Calculated properties

formula  symmetry  case  theory  result
TiHfY₂O₇  Cm, no. 8  (010)-plane biaxial strain: -2%  PBE  longest Ti–X distance (X = first-shell neighbor) 1.922 Å; perpendicular strain ε_⊥ along the (010) normal 2.695 %
Li₄TiO₄ (lithium orthotitanate)  Cmcm, no. 63  -0.5% axial strain in the [001] direction  PBE  longest Ti–X distance (X = first-shell neighbor) 1.840 Å; mean transverse strain ε_trans 0.147 %
Ti₃HfO₈  C222, no. 21  +2.4% axial strain in the [010] direction  LDA  longest Ti–X distance (X = first-shell neighbor) 2.059 Å; mean transverse strain ε_trans -0.715 %
HfTaTi2O8  Pmmm  -0.5% biaxial strain in the (001) plane  r2SCAN  longest Ti–X distance (X = first-shell neighbor) 2.037 Å; perpendicular strain ε_⊥ along the (001) normal 0.223 %
Ti2NbVN4  C2/m  +3.6% biaxial strain in the (001) plane  PBEsol  longest Ti–X distance (X = first-shell neighbor) 2.202 Å; perpendicular strain ε_⊥ along the (001) normal -2.122 %
Mo₃NbTi₂  Cmmm, no. 65  -  PBEsol  longest Ti–X distance (X = first-shell neighbor) 3.168 Å
orthorhombic perovskite barium titanium oxide  -  +2% axial strain in the [010] direction  PBEsol  longest Ti–X distance (X = first-shell neighbor) 2.222 Å; mean transverse strain ε_trans -0.223 %
ZrTiO₄ (zirconium titanate)  Cmmm, no. 65  (100)-plane biaxial strain: -0.8%  PBEsol  longest Ti–X distance (X = first-shell neighbor) 1.977 Å; perpendicular strain ε_⊥ along the (100) normal 0.384 %
NiTiSi₄  P2/c, no. 13  under an applied pressure of 10 GPa  PBEsol  longest Ti–X distance (X = first-shell neighbor) 2.598 Å; ΔV/V -6.947 %
PtTiSi₂  Pm, no. 6  +3% axial strain in the [100] direction  PBEsol  longest Ti–X distance (X = first-shell neighbor) 3.107 Å; mean transverse strain ε_trans -1.316 %
TiTaC2  P2/m  -1.5% uniaxial strain along [001]  r2SCAN  longest Ti–X distance (X = first-shell neighbor) 2.220 Å; mean transverse strain ε_trans 0.344 %
WTiO₅  Pm, no. 6  (001)-plane biaxial strain: -1%  r2SCAN  longest Ti–X distance (X = first-shell neighbor) 2.176 Å; perpendicular strain ε_⊥ along the (001) normal 0.780 %